DFT results

- MgY2AlN in P4/mmm: HSE12s density of states within about 0.4 eV of the Fermi energy 0.139 states/eV per atom
- Al2 Ga1 N2 P1 in P3m1, P_i^{0}, supercell size: 24 atoms: r2SCAN density of states within about 0.4 eV of the Fermi energy 0.072 states/eV per atom
- Hf3 Se9 Te1 V2 in P3m1, O_i^{0}, supercell size: 45 atoms: rVV10 (remark: doubtful) density of states within about 0.4 eV of the Fermi energy 0.454 states/eV per atom, spin polarisation near the Fermi level 61.55 %, total magnetization of the cell 7.004 μB
- As1 Hf2 in P31m, Pb_As (site 1 of 2), 1 out of 9: optB88-vdW density of states within about 0.4 eV of the Fermi energy 0.639 states/eV per atom
- Si2 Ta1 Zr2 in P4/mbm, Bi_Si, with 12.5% bismuth: BEEF-vdW (remark: doubtful: the average over energy may be far from the value at the Fermi level itself, and can even change the other way) density of states within about 0.4 eV of the Fermi energy 0.448 states/eV per atom
- niobium disulfide (NbS2) in Cm: PBEsol density of states within about 0.4 eV of the Fermi energy 0.721 states/eV per atom
- Au7 Cu2 in P-62m: HSE06 (remark: doubtful) density of states within about 0.4 eV of the Fermi energy 0.241 states/eV per atom
- VNi7 in Fm-3m, W substituting for V, 1 in 4: PBEsol density of states within about 0.4 eV of the Fermi energy 1.398 states/eV per atom, spin polarisation near the Fermi level -15.25 %, total magnetization of the cell 4.53 μB, maximum spin magnetic moment on a single atom 0.507 μB